Crystal & Space group & Method & Result \\
\hline
RbPb2VCl8 & P2/m & r²SCAN+U+rVV10 & effective mass of holes in the b direction 4.3 m0; m_h* (∥ c) 4.4 m0 \\
Sr4Ti3IrO12 & P4/m & r2SCAN meta-GGA & basal-plane hole effective mass 3.1 m0; m_h* (∥ c) 3.0 m0 \\
Bi2CoTiO6 & Pm & r²SCAN+U & hole effective mass at 8° from [101] 3.1 m0; effective mass of holes in the b direction 6.2 m0; hole effective mass at 15° from [10−1] 15 m0 \\
Sb2TeS2 & R-3m & r²SCAN+rVV10 & basal-plane hole effective mass 0.59 m0; m_h* (∥ c) 0.45 m0 \\
SrCeBr6 & C2/c & r²SCAN+rVV10 & hole effective mass m_h* at 12° from [001] 2.1 m0; m_h at 12° to the (100) plane normal 12 m0; effective mass of holes in the b direction 23 m0 \\
TlSrCrF6 & Imma & r²SCAN+U & effective mass of holes in the b direction 3.2 m0; m_h* (∥ c) 4.1 m0; effective mass of holes in the a direction 7.2 m0 \\
MnCmGeO5 & P-1 & r²SCAN+U & hole effective mass m_h* at 9° from [010] 1.5 m0; m_h at 15° to the (100) plane normal 4.2 m0; hole effective mass at 20° from [10−1] 9.0 m0 \\
Cs3PO3S & P21/m & r2SCAN meta-GGA & effective mass of holes in the b direction 6.3 m0; m_h at 7° to [100] 11 m0; hole effective mass at 7° from the c* axis 34 m0 \\
K2Li2ZrSe4 & C2/m & r2SCAN meta-GGA & effective mass of holes in the b direction 0.31 m0; m_h at 2° to [100] 1.4 m0; hole effective mass at 2° from the c* axis 37 m0 \\
C10H11ClO4S & P21 & r²SCAN+rVV10 & effective mass of holes in the b direction 1.9 m0; hole effective mass at 3° from the c* axis 27 m0 \\
Ca3AgHf3F20 & P63/m & r2SCAN meta-GGA & m_h* (∥ c) 0.21 m0 \\
Hf(HPO4)2·H2O & P21/c & r²SCAN+rVV10 & effective mass of holes in the b direction 3.5 m0 \\
C8H13NO6 & P21 & r²SCAN+rVV10 & effective mass of holes in the b direction 12 m0 \\
Li2WO4 & R-3 & r2SCAN meta-GGA & basal-plane hole effective mass 20 m0; m_h* (∥ c) 6.7 m0 \\
K2Cd(TeO3)2 & R-3m & r2SCAN meta-GGA & basal-plane hole effective mass 7.1 m0; m_h* (∥ c) 24 m0 \\
InGa2AlSe6 & C2/c & r²SCAN+rVV10 & m_h at 6° to the (100) plane normal 0.24 m0; effective mass of holes in the b direction 2.6 m0; hole effective mass m_h* at 6° from [001] 4.7 m0 \\